With DFT-r2SCAN, we obtain for Sc3RhNi2 (No. 123) a density of states within about 0.2 eV of the Fermi level of 0.557 states/eV per atom, a Drude plasma energy (mean over directions) of 5.453 eV, a Drude plasma energy (in the basal plane) of 5.102 eV, a Drude plasma energy (along c) of 6.095 eV, a resistivity times mean free path, ρλ (mean over directions) of 9.940 10⁻¹⁶ Ω m² and a resistivity times mean free path, ρλ (in the basal plane) of 10.84 10⁻¹⁶ Ω m².
Calculations on InScAu2Si2 (No. 187) with DFT-HSE06 yield a density of states within about 0.2 eV of the Fermi level of 0.231 states/eV per atom, a shear modulus (Hill average) of 52.70 GPa, a Young's modulus (Hill average) of 135.4 GPa, an elastic constant C11 of 208.4 GPa, an elastic constant C12 of 96.13 GPa and an elastic constant C13 of 50.36 GPa.
Calculations on ZnPdP (No. 216) with DFT-HSE06 yield a density of states within about 0.2 eV of the Fermi level of 0.363 states/eV per atom and a mean Fermi velocity of 8.639 10⁵ m/s.
With DFT-HSE06, we obtain for L21 TaNi2Ga a density of states within about 0.2 eV of the Fermi level of 0.333 states/eV per atom and a mean Fermi velocity of 5.364 10⁵ m/s.
With DFT (LDA), we obtain for TiCoPtGa (No. 119) (under an applied pressure of 4 GPa) a density of states within about 0.2 eV of the Fermi level of 0.430 states/eV per atom and a mean Fermi velocity of 2.252 10⁵ m/s.
With TM, we obtain for HfTi2Ga (No. 123) a density of states within about 0.2 eV of the Fermi level of 0.927 states/eV per atom.
Calculations on orthorhombic WP with DFT (LDA) yield a density of states within about 0.2 eV of the Fermi level of 0.398 states/eV per atom.
With r2SCAN+SOC, we obtain for Rb2SrIn (No. 123) (remark: doubtful) a density of states within about 0.2 eV of the Fermi level of 1.189 states/eV per atom and a mean Fermi velocity of 2.534 10⁵ m/s.
With DFT (LDA), we obtain for Bi3AlTe6 (R3m) a density of states within about 0.2 eV of the Fermi level of 0.039 states/eV per atom, a shear modulus (Hill average) of 16.37 GPa, a Young's modulus (Hill average) of 43.06 GPa, an elastic constant C11 of 67.34 GPa, an elastic constant C12 of 34.62 GPa and an elastic constant C13 of 26.80 GPa.
Calculations on BaMgCu2Al2 (No. 164) with r2SCAN-L yield a density of states within about 0.2 eV of the Fermi level of 0.461 states/eV per atom.
Calculations on β-Sn with TPSS yield a density of states within about 0.2 eV of the Fermi level of 0.472 states/eV per atom and a mean Fermi velocity of 12.77 10⁵ m/s.
With MS2, we obtain for HfNb2Si6 (No. 21) a density of states within about 0.2 eV of the Fermi level of 0.222 states/eV per atom.